DFT results

Calculations on the (100) surface of Ge2Sb2Te5 in No. 2 (film thickness 10.2 Å) with PBE (remark: doubtful: it includes the strain energy of another functional's geometry) yield a γ_surf of 0.11 J m⁻².